Calculations on MgAlB4 (P6/mmm) with r²SCAN yield a ρ of 2.94 g/cm³, a formation energy with respect to competing phases of -30 meV/atom, an atomisation energy per atom of 5.19 eV per atom and a DOS at the Fermi level of 0.11 per eV per atom. With r2SCAN+rVV10, we obtain for tetragonal gallium arsenate (No. 82) a ρ of 3.70 g/cm³ and an atomisation energy per atom of 4.57 eV per atom. In experiments on GaAsO4 (hexagonal, P3121), the density is 4.2 g/cm³ (calculated from X-ray cell). Calculations on orthorhombic LaHfIr2 (No. 63) with r2SCAN+rVV10 yield a ρ of 14.24 g/cm³, a formation energy with respect to competing phases of 48 meV/atom, an atomisation energy per atom of 7.37 eV per atom and a DOS at the Fermi level of 0.53 per eV per atom. Calculations on monoclinic CdI (No. 12) with r2SCAN+rVV10 yield a ρ of 5.67 g/cm³, a formation energy with respect to competing phases of 60 meV/atom and an atomisation energy per atom of 1.86 eV per atom.